Computed values

- In5Ru2Zr4 [P2/m, #10], (100) surface: r²SCAN (remark: on (100), next to Zr) r²SCAN barrier height ΔE‡ for dissociating adsorbed H2 0.25 eV, TS energy for H2 bond scission calculated with the r2SCAN meta-GGA -0.03 eV
- NiSi3Sr [I4mm, #107]: r²SCAN density 4.50 g/cm3, formation energy with respect to competing phases 15 meV atom⁻¹, cohesive energy (E_coh) 4.54 eV/atom, electronic density of states at the Fermi level N(EF) 0.31 per eV per atom